When the etch step *GaCl + *N + HF(g) + HF(g) → *GaCl-F + *N-H + HF(g) (HF splitting its H-F bond over GaCl and N, with a second HF as the proton's relay) on GaN(0001), with three Cl for every four top Ga atoms (initial N site coordination: 4 Ga at 1.93/1.94/1.95/1.98 Å, A_cell = 1.05 nm²) is calculated with HSE06-D3(BJ)//r2SCAN+rVV10 (remark: not checked against measurements; other bonds change too; the polar slab has an unscreened field), the co-adsorption energy of both molecules before reaction (negative if bound) is -0.89 eV and the reaction energy (from the separated reactants to the separated products, at the best site found) is 0.53 eV.

When the CH3N adsorbate on the silicon-terminated (111) face of CoSi2 already covered by 13.5 additional silicon atoms per square nanometer (slab cell with a surface area of 1.12 nm²) is calculated with r2SCAN+rVV10//rev-vdW-DF2 (remark: the same calculation in rev-vdW-DF2 missed its lab check on clean surfaces; the surface itself rearranges), the formation energy (against CH4(g), NH3(g) and H2(g)) is 0.13 eV and the change in adsorption energy from the clean surface (positive if weaker) is -1.07 eV.

When the substitutional-interstitial Al-C pair (Al on the Ru site) in Ru (P63/mmc, hexagonal) (96-site supercell, pair separation 4.51 Å, 1 common host neighbor, C coordinated by 6 Ru) is calculated with DFT-r2SCAN, the change in the relaxation volume on pairing is -0.3 Å³, the largest displacement of a host atom is 0.12 Å, the Bader charge of Al is 2.02 e, the shortest Al-Ru distance is 2.60 Å, the displacement of Al off the lattice site is 0.06 Å and the Bader charge of C is -0.83 e.

We ran r2SCAN+rVV10 on tetragonal (P42/nmc) ZrO2 with Mg on 3.12% of the cation sites and compensating vacancies on 1.56% of the O sites (clamped to the polar phase's (111) plane at +3% biaxial strain, in its own lowest orientation, one quasi-random Zr31MgO63 cell) (remark: this method missed its lab check; the polar phase is strongly distorted; the tetragonal cell is distorted, and is tetragonal only on average) and found that its energy relative to the polar Pca21 film is -11.0 meV per formula unit.